WMoO6, ultrathin sheet | PBEsol (remark: doubtful) | E_vac − EF: 7.93 eV